Computed values

tetragonal (P42/nmc) ZrO2 with Er on 18.8% of the cation sites and compensating vacancies on 4.69% of the O sites, stress-free, one quasi-random Zr26Er6O61 cell
functional: HSE06 on r2SCAN+rVV10 geometries
remark: not checked against measurements; the polar phase is strongly distorted; a more distorted form of the stress-free polar phase is lower; nearer to cubic than to tetragonal; 4f levels left out
highest filled level relative to the polar Pca21 phase's (aligned at the anions): 0.05 eV
lowest empty level relative to the polar Pca21 phase's (aligned at the anions): 0.43 eV

OH-terminated amorphous HfO₂ (6.7 OH nm⁻²), reaction O-[C3H9Si]* + HfCpCl3 → O-Hf(C5H5)Cl2* + [C3H9Si]Cl (HfCpCl3 = trichloro(cyclopentadienyl)hafnium) at a full inhibitor layer of (dimethylamino)trimethylsilane (bound by SiMe3(NMe2) + H* → SiC3H9* + C2H7N; 2.5 per nm²), less one molecule per cell,, 1.19 nm² supercell, gas pressure 10 Pa
functional: transition-state theory on HSE06-D3(BJ)//r2SCAN+rVV10
remark: not checked against measurements; one patch of a glass that a learned potential made; with estimated vibrations
log10 of the rate constant of the reaction from the adsorbed state in s⁻¹ (250 °C): -10.0

clean Co(0001), C atom (in CH3; bonded to 3 H, and to 3 Co of the surface; one of 2 alike) of reacted GaMe3 (split into CH3Ga (on Co) and 2 × CH3 (on Co)), adsorption density 1.19 nm⁻²
functional: r2SCAN ΔSCF on r2SCAN+rVV10 geometries
remark: not checked against measurements; other products may be lower
core-level C 1s binding-energy shift (relative to C bonded to 3 H and Ga in gaseous GaMe3, after adding the adsorbate-free surface's work function): -0.70 eV
initial-state part of the C 1s shift (relative to C bonded to 3 H and Ga in gaseous GaMe3, after adding the adsorbate-free surface's work function): 2.34 eV
final-state (screening) part of the C 1s shift (relative to C bonded to 3 H and Ga in gaseous GaMe3, after adding the adsorbate-free surface's work function): -3.04 eV

Si₃₂C₁₆O₄₈H₃₂ supercell representing OSG (SiCOH) with one CH₂ bridge per three oxygen bridges, reaction Si-C + HCl → Si-Cl + H-C of one molecule with one Si-C bond, transition state of attack on Si (linked to 2 O, 2 C) with C leaving (linked to 2 H, 2 Si, at 110°/110°/111° to the bond), for one representative linkage of 1.85 Å
functional: r2SCAN+rVV10
remark: the glass is a bond-switching model
Bader charge of the attacked Si: 2.97 e
Bader charge of the leaving C: -1.07 e
Bader charge of the molecule's Cl: -0.70 e
Bader charge of the transferred H: 0.07 e

clean Cu(111), ordered monolayer of the thiol C10H5F17S (R-SH → RS* + ½ H2, R = 1H,1H,2H,2H-perfluorodecyl), 2.6 molecules/nm², 1 per cell
functional: rev-vdW-DF2
remark: without the metal adatoms that real thiolates bind
number of gauche bonds in the tails: 1 per cell
mean number of bonds to the surface: 3 per molecule
mean bond length from the molecule's S to the surface's Cu: 2.45 Å

the gas-phase abstraction Ru(EtCp)2 + CH3 → Ru(cyclo[C(CHCH3)CHCHCHCH])(EtCp) + CH4
functional: PW6B95-D3(BJ)//ωB97X-D3(BJ)
remark: the same calculation in ωB97M-V missed its lab check on activation energies
activation enthalpy at 298 K (from separated reactants, doublet path): 29.0 kJ/mol

hcp Ti, cell and coordinates from the r²SCAN meta-GGA
functional: PBEsol + Boltzmann transport with a constant mean free path
remark: not checked against measurements; the lattice has imaginary phonons at 295 K in one or more functionals
transverse orbital magnetoresistance Δρ/ρ (averaged over three axes, with field times mean free path at 100 T nm): 0.37 %
transverse orbital magnetoresistance Δρ/ρ (averaged over three axes, with field times mean free path at 1000 T nm): 19 %
longitudinal orbital magnetoresistance Δρ/ρ (averaged over three axes, with field times mean free path at 100 T nm): 0.11 %
longitudinal orbital magnetoresistance Δρ/ρ (averaged over three axes, with field times mean free path at 1000 T nm): 3.6 %

w-Zn₀.₆₇Mg₀.₃₃O with 2.08% Hf and 2.08% compensating vacancies on the cation sublattice, 0 GPa, Zn₃₀Mg₁₆HfO₄₈ quasirandom supercell, single configuration, one polar domain
functional: DFT-LDA
remark: not checked against measurements
elastic constant C11: 202 GPa
elastic constant C12: 124 GPa
elastic constant C13: 109 GPa
elastic constant C33: 147 GPa
elastic constant C44: 42 GPa

clean Al(111), C atom (bonded to 3 H and O) of intact adsorbed MeOH, adsorption density 0.91 nm⁻²
functional: r2SCAN ΔSCF on r2SCAN+rVV10 geometries
remark: its lab check passed, but had no case like this
core-level C 1s binding energy (from the Fermi level, calibrated to one measured line): 287.23 eV

reaction MoO₂I₂(g) + e⁻ → MoO₂I(g) + I⁻(g)
functional: B2GP-PLYP-D3(BJ)//ωB97X-D3(BJ)
remark: not checked against measurements
thermochemical threshold energy at 0 K: 0.29 eV

second transition state in the aqueous cleavage of the Si-O bond of Si(OSi(OH)3)(OH)2-OSi(OH)3 (a cluster model of SiO2) by H3PO4, 3 further explicit waters, etchant at 1 mol/L, associative path; at this point: Si-O breaks and H transfer
functional: B3LYP-D4/C-PCM
Si-O distance (bond to the leaving group): 1.875 Å
magnitude of the imaginary frequency: 415 cm-1

Li on free-standing 1L h-BN with a V_B whose 3 under-coordinated rim atoms are replaced by O
functional: rev-vdW-DF2 on r2SCAN+rVV10 geometries
remark: not checked against measurements
barrier to pass through the sheet from where it lands: 0.85 eV